First-principles data

Ru(0001)-(2×2) with 0.25 ML of O in hcp sites, surface O atom (bonded to Ru, and to Si of the adsorbate; 0.8 Å above the adsorbate-free surface's top heavy atom) beside reacted SiH3Cl (split into ClHSi (on O and Ru) and 2 × H (on Ru)), coverage = 0.99/nm2 / RPBE ΔSCF on r²SCAN+rVV10 geometries (remark: its lab check passed, but had no case like this; other products may be lower) / core-level O 1s binding energy (from the Fermi level, calibrated to one measured line): 529.32 eV
clean MgO(100) slab, O atom (in CHO2; bonded to C, and to Mg of the surface; accepting an H bond from O; one of 2 alike) of reacted HCOOH (split into CHO2 (on Mg) and H (on O)), coverage = 0.71/nm2 / r²SCAN ΔSCF on r²SCAN+rVV10 geometries (remark: other products may be lower) / core-level O 1s binding energy (from the vacuum level of the adsorbate-free surface, calibrated to one measured line): 536.34 eV / core-level O 1s binding-energy shift (relative to the substrate's own line): 2.47 eV / initial-state part of the O 1s shift (relative to the substrate's own line): 1.60 eV / final-state (screening) part of the O 1s shift (relative to the substrate's own line): 0.87 eV
α-cristobalite SiO<sub>2</sub>(101) with 4.9 Q³ silanols/nm², O atom (in C4H12NO3Si; bonded to H and O; accepting 2 H bonds from O, donating an H bond to O) of the adsorbed product of the step O-SiMe2(NMe2)* + O3 → O-SiMe2(NMeCH2-OOOH)* (earlier: SiMe2(NMe2)2 binds at O-H and loses NMe2 as HNMe2), coverage = 0.61/nm2 / HSE06 ΔSCF on r²SCAN+rVV10 geometries (remark: its lab check passed, but had no case like this; the product may have lower forms; less sure, as electrons probably drifted into a level that the hole pulls down) / core-level O 1s binding energy (from the vacuum level of the adsorbate-free surface, calibrated to one measured line): 539.75 eV / core-level O 1s binding-energy shift (relative to the substrate's own line): 1.80 eV
bare NiAl(110), O atom (bonded to C, and to Al of the surface; one of 2 alike) of intact adsorbed CO2, coverage 1.08 per nm² / PBEsol ΔSCF on r²SCAN+rVV10 geometries (remark: its lab check passed, but had no case like this; at best metastable, as a reacted form is lower) / core-level O 1s binding energy (from the Fermi level, calibrated to one measured line): 531.23 eV
bare Rh(111) slab, O atom (bonded to C; one of 2 alike) of intact adsorbed CoCp(CO)2, coverage = 1.01/nm2 / PBEsol ΔSCF on r²SCAN+rVV10 geometries (remark: its lab check passed, but had no case like this; at best metastable, as a reacted form is lower) / core-level O 1s binding energy (from the Fermi level, calibrated to one measured line): 531.18 eV
InGaZnO<sub>4</sub> (amorphous, 6.9 surface OH per nm²), surface O atom (bonded to Ga, Zn and In, and to Zn of the adsorbate; 2.1 Å below the adsorbate-free surface's top heavy atom) beside the adsorbed product of the step O-ZnEt* + H2O → O-Zn(OH)* + C2H6 (earlier: ZnEt2 binds at O-H and loses Et as C2H6), coverage = 0.86/nm2 / HSE06 ΔSCF on r²SCAN+rVV10 geometries (remark: its lab check passed, but had no case like this; one small patch, and a learned potential made the glass; the surface is metastable, as it has a lower form; the product may have lower forms) / core-level O 1s binding energy (from the vacuum level of the adsorbate-free surface, calibrated to one measured line): 535.02 eV / core-level O 1s binding-energy shift (relative to the substrate's own line): 0.48 eV
β-Si<sub>3</sub>N<sub>4</sub>(0001) slab terminated by 6.0 NH<sub>2</sub> and 6.0 NH per square nanometer of surface, O atom (in a molecule with no bond to the surface; bonded to C; accepting an H bond from N) of intact adsorbed HCOOH, coverage = 0.67/nm2 / HSE06 ΔSCF on r²SCAN+rVV10 geometries (remark: its lab check passed, but had no case like this) / core-level O 1s binding energy (from the vacuum level of the adsorbate-free surface, calibrated to one measured line): 536.26 eV
hydroxylated α-Al<sub>2</sub>O<sub>3</sub>(0001) (15.3 bridging OH/nm²), surface O atom (bonded to 2 Al, and to Hf of the adsorbate; accepting an H bond from O; level with the adsorbate-free surface's top heavy atom) beside the adsorbed product of the step O-H* + Hf(NEt2)4 → O-Hf(NEt2)3* + HNEt2, coverage = 0.73/nm2 / PBEsol ΔSCF on r²SCAN+rVV10 geometries (remark: its lab check passed, but had no case like this; the product may have lower forms) / core-level O 1s binding energy (from the vacuum level of the adsorbate-free surface, calibrated to one measured line): 533.63 eV / core-level O 1s binding-energy shift (relative to the substrate's own line): -0.71 eV
fluorinated anatase TiO2(101), with 5.2 terminal F and 5.2 bridging F per nm² / PBEsol ΔSCF on r²SCAN+rVV10 geometries (remark: its lab check passed, but had no case like this) / core-level O 1s binding energy (interior line, about 8 Å deep, from the vacuum level, calibrated to one measured line): 537.26 eV
bare W(110) slab, O atom (bonded to H and C, and to W of the surface) of intact adsorbed EtOH, coverage = 0.88/nm2 / PBEsol ΔSCF on r²SCAN+rVV10 geometries (remark: its lab check passed, but had no case like this) / core-level O 1s binding energy (from the Fermi level, calibrated to one measured line): 533.59 eV
monoclinic HfO<sub>2</sub>(-111) hydroxylated to 2.3 bridged and 2.3 terminal OH groups/nm², surface O atom (bonded to H and Hf, and to Hf of the adsorbate; 0.1 Å above the adsorbate-free surface's top heavy atom) beside the adsorbed product of the step O-HfCl3* + H2O → O-HfCl2(OH)* + HCl (earlier: HfCl4 binds at O-H and loses Cl as HCl), coverage = 0.76/nm2 / PBEsol ΔSCF on r²SCAN+rVV10 geometries (remark: its lab check passed, but had no case like this; the product may have lower forms) / core-level O 1s binding energy (from the vacuum level of the adsorbate-free surface, calibrated to one measured line): 537.20 eV / core-level O 1s binding-energy shift (relative to the substrate's own line): 1.85 eV
bare CoSi2(111), ending in a Si-Co-Si trilayer, O atom (bonded to Mo, and to Si and Co of the surface; one of 2 alike) of intact adsorbed MoO2Cl2, coverage 0.91 per nm² / PBEsol ΔSCF on r²SCAN+rVV10 geometries (remark: its lab check passed, but had no case like this; partly dissociated, with a bond stretched by over 18%) / core-level O 1s binding energy (from the Fermi level, calibrated to one measured line): 530.58 eV
clean Si(100)-p(2×2) with buckled dimers, O atom (bonded to C and Si; one of 3 alike) of intact adsorbed Si(OEt)4, coverage = 0.85/nm2 / HSE06 ΔSCF on r²SCAN+rVV10 geometries (remark: its lab check passed, but had no case like this; at best metastable, as a reacted form is lower) / core-level O 1s binding energy (from the vacuum level of the adsorbate-free surface, calibrated to one measured line): 538.06 eV
clean β-Ga<sub>2</sub>O<sub>3</sub>(010) slab, surface O atom (bonded to H and 2 Ga; 0.2 Å below the adsorbate-free surface's top heavy atom) beside reacted acetylacetone (enol) (split into C5H7O2 (on Ga) and H (on O)), coverage = 0.73/nm2 / HSE06 ΔSCF on r²SCAN+rVV10 geometries (remark: its lab check passed, but had no case like this; the surface is metastable, as it has a lower form; other products may be lower) / core-level O 1s binding energy (from the vacuum level of the adsorbate-free surface, calibrated to one measured line): 537.98 eV / core-level O 1s binding-energy shift (relative to the substrate's own line): 1.69 eV
amorphous HfO<sub>2</sub> sandwiched between TiN(001) electrodes with 5.2 additional O atoms/nm², O atom (bonded to 1 Ti at 1.74 Å and 1 Hf at 2.12 Å with an angle of 151°; 1.7 Å from the defect's centre; 1.9 Å into the amorphous HfO2 from the electrode's outer plane) at a Ti vacancy (in the electrode's outer plane) in a stack / LAK ΔSCF on r²SCAN geometries (remark: atoms' shifts narrowly missed their lab check; one small model of the interface; the stack has a lower, rebuilt form; atoms move off their sites; the oxide's binding energies are probably too high) / core-level O 1s binding energy (from the Fermi level, calibrated to one measured line): 529.37 eV
hydroxylated monoclinic ZrO<sub>2</sub> (-111) facet with 4.5 μ-OH groups per nm², O atom (bonded to H and C, and to Zr of the surface; donating an H bond to O) of intact adsorbed hexafluoroacetylacetone (enol), coverage = 0.75/nm2 / PBEsol ΔSCF on r²SCAN+rVV10 geometries (remark: its lab check passed, but had no case like this; at best metastable, as a reacted form is lower; a bond of the surface opens) / core-level O 1s binding energy (from the vacuum level of the adsorbate-free surface, calibrated to one measured line): 538.04 eV / core-level O 1s binding-energy shift (relative to the substrate's own line): 3.21 eV
hydroxylated (0001) surface of wurtzite ZnO with 5.6 bridging OH groups per nm², surface O atom (bonded to H and 2 Zn; accepting an H bond from O; 0.3 Å above the adsorbate-free surface's top heavy atom) beside reacted acetylacetone (enol) (split into C5H7O2 (on Zn) and H (on O)), coverage = 0.92/nm2 / HSE06 ΔSCF on r²SCAN+rVV10 geometries (remark: the slab has an unscreened polarization field; the slab's own field lowers the top's lines by roughly 0.2 eV against the substrate's; other products may be lower) / core-level O 1s binding energy (from the vacuum level of the adsorbate-free surface, calibrated to one measured line): 534.63 eV / core-level O 1s binding-energy shift (relative to the substrate's own line): 1.52 eV